formula  system  theory  remark  result
Co at the Ir(111)/α-quartz SiO2(0001) coincidence interface with O-terminated SiO2  Γ = 1/0.83 atoms/nm², 13:4 interface supercell, twisted by 13.9°, SiO2 lattice strained -0.4% and -0.4%  r2SCAN meta-GGA  this method missed its lab check; an idealized interface, with no sites tried inside the SiO2; the partner has distorted; the fracture surfaces are metastable; the bare oxygen-rich face may have a lower form  solute-induced change in the work of separation per solute atom in the Rice-Wang model, solute on the Ir side after fracture (negative = embrittling) 0.47 eV; work of separation with solute minus that without, per area (solute on the Ir side of the fracture) 0.09 J m-2
carbon segregated at the Cu(111)∥Al-terminated wz-AlN(0001) coincidence interface  Γ = 1/0.72 atoms/nm², 13:9 interface supercell, twisted by 13.9°, AlN lattice strained -2.2% and -2.2%  RPBE  the same calculation in r2SCAN missed its lab check; an idealized interface, with no sites tried inside the AlN; the conductor would break within itself first  solute-induced change in the work of separation per solute atom in the Rice-Wang model, solute on the Cu side after fracture (negative = embrittling) 0.41 eV
S substituting for Al at the coincidence interface of Al3Sc(111) with N-terminated TiN(111)  one solute atom per 0.87 nm², matched at 1:4 surface cells, rotated by 0°, TiN strained by -3.4% and -3.4%  RPBE  the same calculation in r2SCAN missed its lab check; an idealized interface, with no sites tried inside the TiN; the conductor would break within itself first  Rice-Wang embrittlement energy per solute atom, signed negative for embrittlers and positive for cohesion enhancers, solute ending up on the Al3Sc fracture surface -1.26 eV
Nb-doped Σ5 (210)[001] symmetric tilt grain boundary of bcc Mo  1 solute atom per 0.89 nm²  DFT (PBEsol)  only its sign in r2SCAN was checked against measurements  Rice-Wang change in work of separation per solute atom, solute left in its as-cleaved position (negative if embrittling) 0.04 eV
O at the (11-24)[1-100] symmetric tilt grain boundary of hcp Ru  1 solute atom per 0.65 nm²  RPBE  only its sign in r2SCAN was checked against measurements  ΔW_sep per solute atom (Rice-Wang), solute at the most stable site of either fracture surface, negative for embrittlement -2.33 eV
In at the coincidence interface of Cu(111) with Ta-terminated WC-type TaN(0001)  one solute atom per 0.66 nm², matched at 4:3 surface cells, rotated by 30°, TaN strained by -0.6% and -0.6%  DFT (PBEsol)  the same calculation in r2SCAN missed its lab check; an idealized interface, with no sites tried inside the TaN; the conductor would break within itself first  solute-induced change in the work of separation per solute atom in the Rice-Wang model, solute on the Cu side after fracture (negative = embrittling) -1.13 eV
NiSi (MnP-type), (110) twin boundary, Al on Si site  1 solute atom per 0.68 nm²  RPBE  not checked against measurements; the fracture surfaces are metastable  ΔW_sep per solute atom (Rice-Wang), solute at the most stable site of either fracture surface, negative for embrittlement 0.33 eV
Zn substituting for Si at the (011) twin boundary in C54 TiSi2  one solute atom per 1.13 nm², with a the shortest axis and c the longest  r2SCAN meta-GGA  not checked against measurements; the fracture surfaces are metastable  ΔW_sep per solute atom (Rice-Wang), solute at the most stable site of either fracture surface, negative for embrittlement -0.69 eV; change in work of separation per unit area (solute at its most stable site on either fracture surface) -0.10 J m-2; solute segregation energy to the free surface of TiSi2, substitutional bulk reference, most favourable site on either fracture surface (negative favours segregation) -0.88 eV
Co at the Σ13 symmetric tilt grain boundary of fcc Cu with boundary plane (431) and tilt axis [-111]  1 solute atom per 0.98 nm²  DFT (PBEsol)  only its sign in r2SCAN was checked against measurements  ΔW_sep per solute atom (Rice-Wang), solute at the most stable site of either fracture surface, negative for embrittlement -0.15 eV
C interstitial solute at the Sigma 3 (112) symmetric tilt grain boundary with [1-10] tilt axis in CsCl-type RhAl  1 solute atom per 0.87 nm²  RPBE  not checked against measurements  Rice-Wang change in work of separation per solute atom, solute left in its as-cleaved position (negative if embrittling) -0.08 eV
S at the Σ5 (001) twist GB in fcc Rh  1 solute atom per 0.72 nm²  r2SCAN meta-GGA  only its sign was checked against measurements  Rice-Wang change in work of separation per solute atom, solute left in its as-cleaved position (negative if embrittling) -2.09 eV; change in work of separation per unit area (solute left in its as-cleaved position) -0.46 J m-2
interstitial F at the Σ9 (221)[1-10] symmetric tilt grain boundary in CsCl-type NiAl  one solute atom per 0.74 nm²  DFT (PBEsol)  not checked against measurements; the cut leaves faces that lie above the crystal's plain ones  ΔW_sep per solute atom (Rice-Wang), solute at the most stable site of either fracture surface, negative for embrittlement -2.31 eV